DFT results

## Ta(CH₃CH(CH₂)CH₃)Br₄* → TaBr₄* + CH₃CH(CH₂)CH₃* on the Al-terminated Al₃Ta(110) surface
harmonic transition-state theory on optB88-vdW//rev-vdW-DF2 results
remark: the same calculation in rev-vdW-DF2 missed its lab check on barriers; the barrier may be too low, as DFT didn't follow the whole path
log₁₀ of the forward rate constant kf (s⁻¹) at 200 °C: 11.6
log₁₀ of the forward rate constant kf (s⁻¹) at 300 °C: 11.8
log₁₀ of the forward rate constant kf (s⁻¹) at 400 °C: 11.9
log10(k_rev/s⁻¹) at 300 °C, per site at unit coverages: 0.4